Calculated properties

r2SCAN run on hexagonal Hf6BeGe2 (space group P-62m), partner: sapphire(0001) finished: r2SCAN-calculated adhesion work of the interface with (0001) sapphire = 1.80 J m-2, W_ad/W_coh on α-Al2O3(0001) (r2SCAN) = 0.45
r2SCAN run on tetragonal YOs4Si2 (space group P4_2/mnm), partner: sapphire(0001) finished: r2SCAN-calculated adhesion work of the interface with (0001) sapphire = 2.07 J m-2, W_ad/W_coh on α-Al2O3(0001) (r2SCAN) = 0.36
r2SCAN run on cubic Hf2OsZn (space group Fm-3m), partner: sapphire(0001), face: (1 1 0) finished: r2SCAN-calculated adhesion work of the interface with (0001) sapphire = 1.42 J m-2, W_ad/W_coh on α-Al2O3(0001) (r2SCAN) = 0.39, specific interfacial energy with the (0001) face of α-alumina calculated using r2SCAN = 2.28 J m-2
r2SCAN run on cubic ZrTi3Fe4Sb4 (space group P-43m), partner: sapphire(0001) finished: r2SCAN-calculated adhesion work of the interface with (0001) sapphire = 2.24 J m-2